1. beta-Si3N4, Sb(Si), charge 0, spin 1/2, about Cs symmetry, nucleus: Sb with 4 N at 1.99 to 2.03 Å, part of the defect and with the most spin: HSE06 (remark: this charge is never the stable one; the isotropic part lacks core polarization) A_iso(¹²¹Sb) 9931 MHz, anisotropic ¹²¹Sb hyperfine constant b (A∥ = a + 2b) 133 MHz
2. wurtzite GaN [P63mc, No. 186], Sb(Ga), charge +1, spin 1/2, about C3v symmetry, nucleus: Sb with 4 N at 2.07 to 2.12 Å, part of the defect, 2.12 Å from the atom with the most spin: r²SCAN on HSE06 geometries (remark: the isotropic part lacks core polarization; in a test radical the isotropic part was over 25% off the all-electron value) A_iso(¹²¹Sb) 9778 MHz, anisotropic ¹²¹Sb hyperfine constant b (A∥ = a + 2b) -5.65 MHz
3. c-Si, Sb(Si)–C(Si) center, charge 0, spin 1/2, about C3v symmetry, nucleus: Sb with 3 Si at 2.57 to 2.58 Å and 1 C at 2.58 Å, part of the defect, 2.58 Å from the atom with the most spin: r²SCAN on HSE06 geometries (remark: the isotropic part lacks core polarization; in a test radical the isotropic part was over 25% off the all-electron value) A_iso(¹²¹Sb) 2813 MHz, anisotropic ¹²¹Sb hyperfine constant b (A∥ = a + 2b) 36.5 MHz